Calculations on CaSrSn2O6 in Pmm2 with MACE-MPA-0 (machine-learned potential) yield a shear modulus (Hill average) of 70.07 GPa, a Young's modulus (Hill average) of 178.2 GPa, a Poisson's ratio (Hill average) of 0.271, a longitudinal speed of sound in a polycrystal of 6.351 km/s, a transverse speed of sound in a polycrystal of 3.558 km/s and an elastic Debye temperature of 491.1 K.
Calculations on CoIr2Si6 in Immm with PET-OMat-S (machine-learned potential) yield a shear modulus (Hill average) of 42.21 GPa, a Young's modulus (Hill average) of 116.5 GPa, a Poisson's ratio (Hill average) of 0.380, a longitudinal speed of sound in a polycrystal of 5.339 km/s, a transverse speed of sound in a polycrystal of 2.347 km/s and an elastic Debye temperature of 321.8 K.